DFT results

Calculations on RuRhP (F-43m) with r2SCAN yield an imaginary part of the interband dielectric function at 0.5 eV of 69, an imaginary part of the interband dielectric function at 0.75 eV of 36, an imaginary part of the interband dielectric function at 1 eV of 19, an imaginary part of the interband dielectric function at 1.25 eV of 12, an imaginary part of the interband dielectric function at 1.5 eV of 6.5 and an imaginary part of the interband dielectric function at 2 eV of 11.

Calculations on La3NiCu3 (Imm2) with r2SCAN yield an imaginary part of the interband dielectric function at 0.5 eV of 83, an imaginary part of the interband dielectric function at 0.75 eV of 62, an imaginary part of the interband dielectric function at 1 eV of 42, an imaginary part of the interband dielectric function at 1.25 eV of 30, an imaginary part of the interband dielectric function at 1.5 eV of 24 and an imaginary part of the interband dielectric function at 2 eV of 16.